Simulation summary

HSE06 predicts that Mg on Hf's site next to Ti on Hf's site in monoclinic HfO2 (P21/c) (net spin 0 μB at charge 0 and 1 μB at charge -1, in a metastable form at charge -1) (remark: one charge is never the lowest (negative U); such barriers missed their lab check, and real ones can be far lower) has a classical activation energy for electron capture at charge 0, from the CC diagram of 0.19 eV and a Marcus barrier for conduction-band electron capture by the 0 charge state of 0.18 eV.
TASK on r²SCAN geometries gives cubic BN (F-43m) containing 2.7×10²¹ cm⁻³ substitutional Sn on B sites (3.12% site fraction) (periodically repeated neutral dopants, lattice constants fixed at the undoped r2SCAN values, no SOC) (remark: not checked against measurements) a n/ND of 1.
r2SCAN gives an O atom (bonded to 1 Ga and 2 Zn at 1.83 to 1.97 Å) (the lower in coupling of 2 such) in amorphous 1:3:6 indium-gallium-zinc oxide (quenched structure 8, no defects) (remark: such values missed their lab check; a learned potential made the glass) a ¹⁷O quadrupolar coupling constant C_Q of 4.18 MHz and an electric-field-gradient (EFG) asymmetry η of 0.66.
RPBE//r²SCAN+rVV10 predicts that the reaction O-H* + O-SiH3* → (O)2SiH2* + H2 (later ligand exchange; following O-H* + SiH3(NiPr2) → O-SiH3* + HNiPr2; the grafted Si is bonded to one O of the surface) on Si(100)-2×1 slab with one OH on every dimer atom on one side of the row and one H on every dimer atom on the other (slab area 1.18 nm² per cell) (remark: r2SCAN+rVV10 missed its lab check on barriers; may be largely strain) has an activation energy of 1.74 eV and a transition-state energy relative to the adsorbed products of 2.24 eV.
r²SCAN ΔSCF on r²SCAN+rVV10 geometries predicts that a surface Si atom (bonded to 6 Ni, and to Hf of the adsorbate; 1.4 Å below the adsorbate-free surface's top heavy atom) beside reacted HfI4 (split into HfI2 (on Ni and Si), I (on Ni) and I (on Si)) on bare Pnma-NiSi(010) (shortest cell edge along b) (0.89 nm⁻² coverage) (remark: its lab check passed, but had no case like this; the thin slab distorts; the surface is metastable, as it has a lower form; other products may be lower) has an EB(Si 2p3/2) (EF = 0, calibrated to one experimental line) of 99.50 eV, a Si 2p3/2 binding energy shift relative to the substrate peak of -0.07 eV, a Si 2p3/2 CLS in the initial-state approximation, relative to the substrate peak of -0.08 eV and a final-state contribution to the Si 2p3/2 core-level shift relative to the substrate peak of 0.01 eV.
HSE06 gives an O vacancy complexed with Ge on the Al site in corundum (Al2O3) (M_tot = 0 μ_B at q = -1, M_tot = 1 μ_B at q = -2) a ΔQ (-1/-2) of 7.20 amu^½ Å and a maximum displacement of any atom between the q = -1 and q = -2 geometries of 0.76 Å.
r2SCAN gives In at the Σ13 (31-40)[0001] symmetric tilt grain boundary in hcp Ru (one solute atom per 0.83 nm²) (remark: this method missed its lab check) a min E_seg vs. substitutional solute in bulk Ru (E_seg < 0: segregation favored) of -1.40 eV.
collision-limit rate theory on ωB97M-V//ωB97X-D3(BJ) predicts that gas-phase ligand exchange between WOF4 and Al(CH3)2Cl to form WOClF3 and Al(CH3)2F (remark: not checked against measurements; no saddle was found, and the real rate may be far lower; a second search found a slower path, over a saddle) has a base-10 logarithm of an upper limit to the limiting high-pressure rate constant k∞ in cm³ molecule⁻¹ s⁻¹ at 100 °C of -9.8, a base-10 logarithm of an upper limit to the limiting high-pressure rate constant k∞ in cm³ molecule⁻¹ s⁻¹ at 200 °C of -9.7, a base-10 logarithm of an upper limit to the limiting high-pressure rate constant k∞ in cm³ molecule⁻¹ s⁻¹ at 300 °C of -9.7 and a base-10 logarithm of an upper limit to the limiting high-pressure rate constant k∞ in cm³ molecule⁻¹ s⁻¹ at 400 °C of -9.6.
r2SCAN gives vacancy-assisted K migration in MoSi2 (I4/mmm) (Si-substitutional, in a pair with V_Si, rich limits at Δμi = 0 or zero vacancy formation energy, whichever is reached first, without other compounds) (remark: this method missed its lab check; may not be converged with the cell's size; diffusion in real samples may be far faster) an activation energy of diffusion with equilibrium vacancies, Mo-rich of 2.05 eV and an activation energy of diffusion with equilibrium vacancies, Si-rich of 2.75 eV.
r²SCAN ΔSCF gives a Mo atom (bonded to 1 O at 2.19 Å, 9 Mo at 2.61 to 3.12 Å and 1 Y at 3.46 Å; bonded to the added Y; in the electrode's outer plane) at Y on Al's site (2.4 Å into the amorphous Al2O3 from the electrode's outer plane) in a stack of metal-insulator-metal stack (amorphous Al2O3, Mo(110) electrodes, O excess of 6.2 atoms/nm²) (remark: atoms' shifts narrowly missed their lab check; one small model of the interface; the stack has a lower, rebuilt form) a Mo 3d5/2 core-electron binding energy (CEBE) from the Fermi level, with one-line calibration to experiment of 228.08 eV and an EB(Mo 3d) − mean EB(Mo 3d, defect-free electrode interior) of 0.02 eV.
r2SCAN gives an In atom (bonded to 6 O; 2.56 Å from the defect) at interstitial H (charge -1; as a hydroxyl; nearest metals In at 2.6 Å, In at 2.7 Å, In at 2.8 Å, Zn at 3.2 Å and In at 3.2 Å) in amorphous 4:1:1 indium-gallium-zinc oxide (remark: such values missed their lab check, which had only other elements; a learned potential made the glass; it may ionize in a larger cell; metals trap two of the electrons, and in HSE06 such forms are almost never as stable as charge +1) a ¹¹⁵In quadrupolar coupling constant C_Q of -156 MHz and an electric-field-gradient (EFG) asymmetry η of 0.50.
r2SCAN gives an O atom (bonded to 4 In at 2.17 to 2.40 Å) in In-Zn-O in the amorphous phase (In:Zn at. ratio 5:1) (quenched structure 3, no defects) (remark: such values missed their lab check; a learned potential made the glass) a ¹⁷O quadrupolar coupling constant C_Q of 3.29 MHz and an electric-field-gradient (EFG) asymmetry η of 0.69.
PBEsol gives the band of the O-H stretch of weakly hydrogen-bonded OH bonded to Si (the higher in wavenumber of 2 such; 2 modes per cell) at the reacting site before the step O-H* + Si(nPr)Cl3 → O-SiCl3* + C3H8 on Q³ α-cristobalite SiO2(101) surface (4.9 SiOH nm⁻²) (supercell cross-section 1.6 nm²) (remark: such values missed their lab check in r2SCAN+rVV10) an intensity-weighted band centre (harmonic) of 3588 1/cm.
harmonic transition-state theory on optB88-vdW//rev-vdW-DF2 predicts that Al(CH3)3I_ads + MoO2I_ads → Al(CH3)2I_ads + MoO2(CH3)I_ads over Mo(111) (remark: the same calculation in rev-vdW-DF2 missed its lab check on barriers; a pose with a barely broken bond is lower; the path may rise further; only an estimate, as no saddle converged) has a common logarithm of the rate constant of the forward reaction in s⁻¹ per site, at 200 °C and unit coverages of 1.4, a common logarithm of the rate constant of the forward reaction in s⁻¹ per site, at 300 °C and unit coverages of 3.4 and a common logarithm of the rate constant of the forward reaction in s⁻¹ per site, at 400 °C and unit coverages of 4.8.
ωB97M(2) with measured sublimation enthalpies and rev-vdW-DF2's formation energy of the solid predicts that the reaction TaF5(g) + 13/4 SiH2Cl2(g) → TaSi2(s) + 5/4 SiF4(g) + 13/2 HCl(g) (remark: the same calculation in ωB97M-V missed its lab check) has an enthalpy change of the reaction at 298 K of 1.88 eV.
r2SCAN predicts that an additional N atom in a-W64B20N16 (one supercell, rate-limiting saddle of the lowest-barrier percolating path, B at 1.41 Å and W at 2.02 and 2.06 Å nearby, without ZPE) (remark: not checked against measurements; a site's energy may be too low, if the glass itself settled; a most stable site has a host atom moved to another place, and a lower one may have been missed; exchange with the host's own atoms wasn't searched, and may be easier; for H in metallic glasses such barriers are mostly above the measured ones; a learned potential made the glass) has an activation energy for diffusion of 2.71 eV.
r2SCAN predicts that Si on the Ga site complexed with N on the As site in ZB AsGa (most favourable atomic arrangement for each defect charge) (remark: the pair may not be bound) has a lowest eigenvalue of the elastic dipole tensor in charge state +1, with the Fermi level at the VBM (positive for lattice expansion) of -15.2 eV, an intermediate principal value of the elastic dipole tensor (positive = expansive) for charge state +1, Fermi level at the VBM of -13.4 eV and a largest principal value of the elastic dipole tensor in charge state +1 with the Fermi level at the VBM (positive for lattice expansion) of -13.4 eV.
ωB97X-D3(BJ) predicts that the product complex of the gas-phase ligand exchange Ti(CH3CH(CH3)O)4 + SiH2Cl2 → Ti(CH3CH(CH3)O)3Cl + SiH2ClOCH(CH3)2 (2S+1 = 1) has an entropy relative to the separated reactants at 298 K and 1 bar of -205.6 J/(mol K), an additional inter-reactant O–Si bond distance of 1.95 Å, a Mayer bond order of the extra oxygen–silicon bond connecting the two reactant fragments of 0.44 and a Hirshfeld charge of the first reactant fragment of 0.28 e.
r2SCAN gives an O atom (bonded to 2 Ga and 1 Zn; 3.63 Å from the defect) at interstitial H (charge -1; as a hydroxyl; nearest metals In at 2.3 Å, Zn at 2.3 Å, Zn at 2.6 Å, In at 2.7 Å and In at 2.8 Å) in amorphous In-Ga-Zn oxide (In:Ga:Zn = 3:1:1) (remark: such values missed their lab check; a learned potential made the glass; it may ionize in a larger cell; metals trap two of the electrons, and in HSE06 such forms are almost never as stable as charge +1) a ¹⁷O quadrupolar coupling constant C_Q of 3.99 MHz and an electric-field-gradient (EFG) asymmetry η of 0.29.
r²SCAN+rVV10 gives antipolar o-HfO2 (Pbca) with 3.12% anion-site N doping compensated by V_O on 1.56% of O sites (clamping: polar-phase (111) plane at -2% biaxial strain, orientation: lowest in energy for this phase, cell: Hf32O61N2) an average volume per cation of 32.33 Å³ and a (σxx + σyy)/2 with z along the plane normal, tensile positive of -8.3 GPa.
HSE06 predicts that Zr on Mg's site in MgO (Fm-3m) (charge 0, spin 1, about D4h symmetry, nucleus: Mg with 6 O at 2.10 to 2.13 Å, 3.0 Å from the atom with the most spin, mean of 8 alike) (remark: the isotropic part lacks core polarization) has a ²⁵Mg Fermi contact term a_iso of 0.54 MHz and a ²⁵Mg axial hyperfine parameter b (A∥ = a + 2b) of -0.20 MHz.
BEEF-vdW on rescaled rev-vdW-DF2 geometries gives oxygen ingress at the Al/Ir-terminated (110) face of IrAl (9.8 oxygen adatoms per square nanometer (5 per cell), all left on the surface but the most weakly bound, which moves from its best buried site no deeper than 2.15 Å to its best site 2.15 to 4.3 Å deep) (remark: not checked against measurements; the saddle leads to a state with a displaced host atom; not the effective barrier, as the route passes a lower minimum that would trap the atom) an ETS − EIS without zero-point energy of 2.48 eV.
ωB97X-D3(BJ) predicts that the transition state for protolytic elimination of HCl from RuCl4 + (CH3)3CNH2 to form Ru((CH3)3CNH)Cl3 in the gas phase (singlet-state reaction) has a forming H–Cl bond length of 1.36 Å and a Mayer bond order (MBO) of the H–Cl bond being formed of 0.79.
CCSD(T)//ωB97X-D3(BJ) predicts that gaseous GaMe(NHtBu) (name: (tert-butylamido)(methyl)gallium) (remark: not checked against measurements) has a vertical IP of 7.18 eV, an adiabatic ionization potential of 5.89 eV, a VEA of 0.82 eV, an EA_ad of 1.29 eV and an E(neutral) − E(anion) at the anion's equilibrium geometry of 1.63 eV.
rev-vdW-DF2 predicts that an ordered monolayer of the carboxylic acid C12H22O2 (R-COOH → RCOO* + H*, R = undec-10-enyl, H* on a surface anion) on pristine m-ZrO2(-111) (areal density 4.51 nm⁻², 2-molecule supercell) (remark: this kind of calculation missed its lab check; such changes were mostly too negative) has a ΔΦ (vacuum level shift, no band bending) of -1.02 eV.
rev-vdW-DF2 gives the dissociation of adsorbed BH3 to adsorbed BH2 and H on Rh(211) with 1.7 preadsorbed acetylacetonate ligands per nm² (1.78 nm² cell, acac: acetylacetonate) (remark: not checked against measurements; an adsorbed state may be short-lived) a ΔEr (each adsorbed species calculated separately) of -0.40 eV.
RPBE gives vacant O site near the junction of HfO2 with the (001) surface of Si (2.7 Å into the amorphous HfO2 from interface 1, the upper (001) face of Si against HfO2, total charge 0, reaction: the O vacancy + H2 → 2 H on its cations) (remark: one path at one site in one model; the H2 is bound to the site; a doubtful saddle; no saddle lies above both ends; not checked against measurements) an apparent reaction barrier measured from the isolated neutral site and gaseous H2 of 0.94 eV.
LAK on r²SCAN geometries gives a Ga atom (bonded to 4 O; 3.73 Å from the defect) at an O vacancy (charge 0; the missing O was bonded to 1 In and 2 Ga; nearest metals Ga at 1.7 Å, Ga at 1.8 Å, In at 2.6 Å, In at 3.2 Å and Zn at 3.5 Å) in amorphous 2:3:1 indium-gallium-zinc oxide (remark: such values missed their lab check; a learned potential made the glass) a C_Q (e²qQ/h) of ⁷¹Ga of 16.1 MHz.
r²SCAN+rVV10//rev-vdW-DF2 predicts that the reaction CCCH2CHC(O)O* + O* → CCCH2CC(O)O* + OH* on Ir(100) (remark: not checked against measurements) has a ΔEr (each adsorbed species calculated separately) of -0.25 eV.
rev-vdW-DF2 predicts that adsorbed SiH2I2 on the Si-terminated CoSi2(111) slab with a preadsorbed acac coverage of 3.4 nm⁻² (1.49 nm² cell, acac: acetylacetonate) (remark: the surface itself rearranges; the layer rearranges into a lower form than its reference; the layer has a lower arrangement that the search missed) has a Bader charge on the adsorbate (net) of -0.07 e, an adsorption-induced work function shift Δφ of 0.38 eV and a highest harmonic vibrational frequency of the adsorbate of 2181 1/cm.
B3LYP-D4/C-PCM predicts that the transition state in the aqueous cleavage of the Si-O bond of Si(C(CH3)3)(CH3)2-OSiH3 (a cluster model of a silylated oxide or low-k film) by H3PO4 (3 further explicit waters, etchant at 1 mol/L, direct path with no adduct; at this point: Si-O forms, Si-O breaks and 3 H transfers) has a Si–O distance to the leaving group of 1.866 Å, a magnitude of the imaginary wavenumber of 113 1/cm, a forming Si–O bond distance of 2.436 Å and an angle between the forming bond and the leaving-group bond of 173 deg.
binary-encounter-Bethe (BEB) theory on G0W0 levels//ωB97X-D3(BJ) gives gaseous InH2Me (name: dihydrido(methyl)indium) (remark: not checked against measurements) a total electron-impact ionization cross section Q_ion(70 eV) of 8.66 Å², a total electron-impact ionization cross section Q_ion(100 eV) of 8.39 Å², a total electron-impact ionization cross section Q_ion(200 eV) of 6.74 Å², a total electron-impact ionization cross section Q_ion(500 eV) of 4.07 Å² and a total electron-impact ionization cross section Q_ion(1000 eV) of 2.51 Å².